Calculated properties

We ran HSE06 on r²SCAN geometries on a Zn atom (bonded to 4 O; to 5 O without the defect; 3.58 Å from the defect) at interstitial H (charge -1; as a hydroxyl; nearest metals Ga at 2.3 Å, Zn at 2.4 Å, Zn at 2.7 Å, Ga at 2.8 Å and In at 2.9 Å) in InGaZnO<sub>4</sub> in a low-density amorphous state at 5.53 g/cm³ (remark: such values missed their lab check; a learned potential made the glass; metals trap two of the electrons, and in HSE06 such forms are almost never as stable as charge +1) and found that its quadrupole coupling C_Q of ⁶⁷Zn is -19.7 MHz. When a freestanding (101)-oriented ZrO<sub>2</sub> thin film 8 cation layers thick, cut from the ferroelectric orthorhombic Pca2_1 phase (polar axis ∥ c, H<sub>2</sub>O adsorbed on both sides (1 per side per 37 Å² cell), the positive side losing 1 H⁺ per cell to the negative side) is calculated with one-shot HSE06 on r²SCAN+rVV10 orbitals and geometries (remark: not checked against measurements; sensitive to the arrangement of H; the k-mesh can miss a band edge), the ionisation energy (polarization's positive face) is 6.98 eV, the ionisation energy (polarization's negative face) is 7.41 eV, the electron affinity (polarization's positive face) is 1.60 eV, the electron affinity (polarization's negative face) is 2.03 eV and the calculated band gap (counting any surface states) is 5.38 eV.